Computed values

crystal; space group; system; method; E_vac − E_CBM [eV]
tetragonal ordered ZnGe0.5Si0.5As2; I-4, tetragonal; (001) slab, half a layer of As termination above ZnSi, from the bulk band edges; HSE06 hybrid DFT; 4.12
Sb4Se3S3; P21/m; (103) surface, ending in Se over S (out of SbS2), SbSe, 2 Sb, SbS (out of SbS2) and Se, from the bulk band edges; r2SCAN+rVV10; 4.39
orthorhombic MoCaSr2O6; Pmmn, orthorhombic; (100) slab, half a layer of O termination above O, Sr2CaMoO2, O and 2 O, from the bulk band edges; HSE06 hybrid DFT; 3.26
As5Te7I; Cm; (10-1) surface, ending in Te over Te and Te, from the bulk band edges; r2SCAN+rVV10; 4.52
monoclinic SnBa2Te2S2; P21/m, monoclinic; (100) slab, Te termination above Te and Sn, from the bulk band edges; HSE06 hybrid DFT; 4.01
trigonal IrNiF6; P-31c, trigonal; (0001) slab, Ni termination above 3 F, from the bulk band edges; HSE06 hybrid DFT; 8.52
hexagonal Nb6Ba3Si4O26; P-62m, hexagonal; (10-10) slab, 2 O termination above Ba, from the bulk band edges; HSE06 hybrid DFT; 4.59
rhombohedral Na2HfO6H6; R-3, rhombohedral; (10-14) slab, H termination above OH, NaOH and O, from the bulk band edges; HSE06 hybrid DFT; -0.12
triclinic AuPS4; P-1, triclinic; (110) slab, S termination above S and S, from the bulk band edges; HSE06 hybrid DFT; 4.56
BaZn2Si2O7; Cmcm; (111) surface, ending in Ba over 2 O, from the bulk band edges; HSE06 hybrid DFT; 1.35
monoclinic Ga2MgF6; C2/c, monoclinic; (31-1) slab, half a layer of F termination above F, half a layer of F and F, from the bulk band edges; HSE06 hybrid DFT; 3.48
triclinic Nb3InLiCl9; P-1, triclinic; (100) slab, Li termination above In, from the bulk band edges; r2SCAN meta-GGA; 4.02